First-principles data

* interstitial H near the SiO2/Si(001) interface under 1.5% biaxial tensile strain, 1.2 Å deep in the amorphous SiO2 measured from interface #1, number of bonds: 1 to Si for charge +1 e, 1 to H for charge -1 e: HSE (remark: one site in one model; one charge is only metastable; includes a wider rearrangement of the stack; its rebonding leaves an atom further out short of a bond; the H stays a proton, with its electrons on the stack's own atoms; this method missed its lab check; includes rebonding) defect level for the vertical transition from charge 0 to +1, measured from the silicon valence band edge 0.20 eV, E_rel (q: 0 → +1, after the vertical transition) 1.05 eV, ΔQ = (Σ mi ΔR_i²)^½ between charge states +1 and 0 11.2 amu^½ Å